1. AlB7N6As2 in Pm: PBE+D3(BJ) D(E) averaged from about 0.4 eV below to about 0.4 eV above EF 0.116 states/eV per atom
2. HfNb₆N₇ in R3̄m, no. 166: PBEsol D(E) averaged from about 0.4 eV below to about 0.4 eV above EF 0.442 states/eV per atom
3. HfZrN₂ in P6̄m2, no. 187, 50% unlike-species pairs, P6̄m2 ordering: PBEsol D(E) averaged from about 0.4 eV below to about 0.4 eV above EF 0.248 states/eV per atom, configurational energy relative to the ordered P6̄m2 structure containing 25% unlike pairs -1.398 meV/atom
4. YCu₄Al₈ in I4/mmm, no. 139: r2SCAN D(E) averaged from about 0.4 eV below to about 0.4 eV above EF 0.242 states/eV per atom
5. HfZrTi₂Se₈ in Pmm2, no. 25: AM05 (remark: doubtful: the average over energy may be far from the value at the Fermi level itself, and can even change the other way) D(E) averaged from about 0.4 eV below to about 0.4 eV above EF 0.347 states/eV per atom
6. Sn₅Cu₃O₈ in P4mm, no. 99: PBEsol D(E) averaged from about 0.4 eV below to about 0.4 eV above EF 0.295 states/eV per atom
7. Al₈C₅ in R3̄m, no. 166: rev-vdW-DF2 D(E) averaged from about 0.4 eV below to about 0.4 eV above EF 0.228 states/eV per atom
8. HfZrMo₄N₆ in P3m1, no. 156, +1.6% (0001) biaxial strain, out-of-plane dimension fixed: PBE D(E) averaged from about 0.4 eV below to about 0.4 eV above EF 0.415 states/eV per atom, E(ε) − E(0) 10.57 meV/atom, avg. in-plane stress (+ = tension) 9.657 GPa
9. HfTa₂NbO₈ in Imm2, no. 44, uniaxially strained by -3% along [010]: PBE D(E) averaged from about 0.4 eV below to about 0.4 eV above EF 0.389 states/eV per atom, E(ε) − E(0) 12.78 meV/atom, uniaxial stress σ (positive in tension) -10.59 GPa
10. NbW₃S₄Se₄ in P3m1, no. 156: PBE+D3(BJ) D(E) averaged from about 0.4 eV below to about 0.4 eV above EF 0.200 states/eV per atom
11. HfZrNb₂O₈ in P4̄m2, no. 115: WC (remark: doubtful) D(E) averaged from about 0.4 eV below to about 0.4 eV above EF 0.513 states/eV per atom
12. Cu₂CoSnSe₄ in Fmm2, no. 42: WC D(E) averaged from about 0.4 eV below to about 0.4 eV above EF 0.500 states/eV per atom, maximum local spin moment 1.747 Bohr magnetons
13. face-centered cubic Ru: LDA D(E) averaged from about 0.4 eV below to about 0.4 eV above EF 1.109 states/eV per atom
14. Ta₂Nb₂V₂C₅N in Pm, no. 6, -2% isotropic strain within the (001) plane: LDA D(E) averaged from about 0.4 eV below to about 0.4 eV above EF 0.488 states/eV per atom
15. Cu₂NiO₃ in P4₂/mmc, no. 131, uniaxially strained by -1.2% along [110]: LDA D(E) averaged from about 0.4 eV below to about 0.4 eV above EF 0.601 states/eV per atom, E(ε) − E(0) 0.124 meV/atom, uniaxial stress σ (positive in tension) -0.293 GPa
16. Sr3Au2 in R-3, +1.12% shear strain between [0001] and [11-20]: PBEsol D(E) averaged from about 0.4 eV below to about 0.4 eV above EF 0.633 states/eV per atom, E(ε) − E(0) 0.182 meV/atom, stress in shear 0.165 GPa
17. ZrNb₅N₆ in Cmmm, no. 65, at 6 GPa: r2SCAN D(E) averaged from about 0.4 eV below to about 0.4 eV above EF 0.421 states/eV per atom
18. Co₂RuPdSi₈ in Pmm2, no. 25: AM05 D(E) averaged from about 0.4 eV below to about 0.4 eV above EF 0.394 states/eV per atom
19. CuAu-type PtNi: WC D(E) averaged from about 0.4 eV below to about 0.4 eV above EF 1.709 states/eV per atom
20. Zr₂SiN₄ in Fd3̄m, no. 227: PBEsol D(E) averaged from about 0.4 eV below to about 0.4 eV above EF 0.284 states/eV per atom, GH 129.1 GPa, VRH Young's modulus 328.2 GPa, elastic constant C11 415.3 GPa, elastic constant C12 150.3 GPa, elastic constant C44 126.9 GPa
21. Na₂Mn₂PAs in P4mm, no. 99, without spin polarization: PBEsol D(E) averaged from about 0.4 eV below to about 0.4 eV above EF 0.952 states/eV per atom, E − EFM (FM-initialized reference) 147.8 meV per Mn atom
22. orthorhombic Mo₂C, uniaxially strained by +3% along [100]: PW91 D(E) averaged from about 0.4 eV below to about 0.4 eV above EF 0.623 states/eV per atom
23. TaNb2CN2 in C2/m: r2SCAN D(E) averaged from about 0.4 eV below to about 0.4 eV above EF 0.415 states/eV per atom
24. MoSTe in P3m1, no. 156, -0.5% isotropic strain within the (0001) plane: LDA D(E) averaged from about 0.4 eV below to about 0.4 eV above EF 0.120 states/eV per atom